formula, space group, system, functional, "p-type Seebeck coefficient S (p = 10²¹ cm⁻³, T = 600 K, τ⁻¹ ∝ DOS) [μV K⁻¹]"
K2NaP, F-43m, "temperature: 600, doping: 21", scattering in proportion to the density of states in r²SCAN with spin-orbit coupling, 178